Simulation summary

Crystal; Space group; System; Functional; Remark; Result
Ba2Cu3P4; Ibam; -; r²SCAN+SOC; The undoped crystal's own electrons and holes change the coefficient by 10 μV/K or more up to 10²¹ per cm³ at 300 K, up to 10²¹ at 600 K and up to 10²¹ at 900 K, and the second set's often at heavier doping and lower temperature too. Those values, of which some even have their sign reversed, hang on the overlap, and on giving electrons and holes the same relaxation time. r2SCAN can close a real gap. HSE06 gives these bands no gap; "intrinsic Seebeck coefficient at 300 K with DOS scattering -17 μV K⁻¹; intrinsic Seebeck coefficient at 600 K with DOS scattering -22 μV K⁻¹; intrinsic Seebeck coefficient at 900 K with DOS scattering -26 μV K⁻¹"
Zr2TiNi2Pd2As4; Pm; -; HSE06+SOC; -; "relaxation-time-normalized electrical conductivity of the undoped crystal at 300 K 18 ×10¹⁸ per Ω m s; relaxation-time-normalized electrical conductivity of the undoped crystal at 600 K 21 ×10¹⁸ per Ω m s; relaxation-time-normalized electrical conductivity of the undoped crystal at 900 K 25 ×10¹⁸ per Ω m s"
LiSrN; P42/mmc; negative charge carriers (e⁻); HSE06+SOC; -; "Seebeck coefficient at 600 K and a carrier concentration of 1e+18 cm⁻³ -418 μV K⁻¹; Seebeck coefficient at 600 K and a carrier concentration of 1e+19 cm⁻³ -226 μV K⁻¹; Seebeck coefficient at 600 K and a carrier concentration of 1e+20 cm⁻³ -78 μV K⁻¹"
TiMoTe3F; P3m1; -; r²SCAN+rVV10; -; "calculated min. direct gap 1.05 eV; calculated SOC-corrected band gap 0.31 eV"
Pt5InSi; P4/mmm; -; PBEsol+SOC; -; "ħω_p,a 4.1 eV; ωp (E ∥ c) 3.2 eV"
Mn2(PO4)Cl; Pna21; -; r²SCAN+U; without LO-TO splitting; highest optical phonon frequency at Γ 1082 1/cm
SrZrO3; Pnma; -; r2SCAN; -; "temperature coefficient of the band gap at 300 K -0.52 meV/K; zero-point renormalization of the band gap -551 meV; band gap renormalization at 300 K -635 meV; ΔEg (0 K → 300 K) -84 meV; average electronic dielectric constant 4.20"
CdZnTeSe; I212121; -; r²SCAN+rVV10; -; "√⟨u²⟩ per Cartesian component for Cd at 0 K 0.047 Å; √⟨u²⟩ per Cartesian component for Zn at 0 K 0.050 Å; √⟨u²⟩ per Cartesian component for Te at 0 K 0.040 Å; √⟨u²⟩ per Cartesian component for Se at 0 K 0.045 Å"
LaAgSeS; R-3m; negative charge carriers (e⁻); r²SCAN+SOC; -; "maximum power factor divided by relaxation time at 300 K with a Seebeck coefficient magnitude of at least 100 μV/K 2.7 ×10¹⁰ W/(m K² s); maximum power factor divided by relaxation time at 600 K with a Seebeck coefficient magnitude of at least 100 μV/K 10 ×10¹⁰ W/(m K² s)"
SbBO3; Cc; -; r²SCAN+rVV10; -; "mean on-site interatomic force constant (IFC) for Sb 314 N/m; mean on-site interatomic force constant (IFC) for B 593 N/m; mean on-site interatomic force constant (IFC) for O 317 N/m"
SrLa2Se4; I-42d; negative charge carriers (e⁻); r²SCAN+SOC; -; "(PF/τ)_max (300 K) 16 ×10¹⁰ W/(m K² s); (PF/τ)_max (600 K) 34 ×10¹⁰ W/(m K² s); (PF/τ)_max (900 K) 43 ×10¹⁰ W/(m K² s)"
Sr4Hf3O10; I4/mmm; electrons; HSE06+SOC; -; "Seebeck coefficient at 900 K and a carrier concentration of 1e+18 cm⁻³ -591 μV K⁻¹; Seebeck coefficient at 900 K and a carrier concentration of 1e+19 cm⁻³ -394 μV K⁻¹; Seebeck coefficient at 900 K and a carrier concentration of 1e+20 cm⁻³ -206 μV K⁻¹; Seebeck coefficient at 900 K and a carrier concentration of 1e+21 cm⁻³ -96 μV K⁻¹"
epsilon-molybdic anhydride; -; -; r²SCAN+rVV10; -; "Mo phonon band center 279 1/cm; O phonon band center 459 1/cm"
TbNi4Si; Cmmm; -; r2SCAN; -; "ρa(300 K) 20 μΩ cm; ρ (I ∥ b) at 300 K 12 μΩ cm; c-axis resistivity at 300 K 16 μΩ cm"
CoAl3O6; R3; -; HSE06; -; "high-frequency dielectric constant ε∞ 3.83; optical index n 1.96; birefringence Δn 0.009; sub-gap reflectivity R 0.105; αe 9.87 Å³ per formula unit"
MnB2S4O16; P21/c; -; r²SCAN+U; -; "Mn phonon band center 173 1/cm; B phonon band center 828 1/cm; S phonon band center 692 1/cm; O phonon band center 546 1/cm"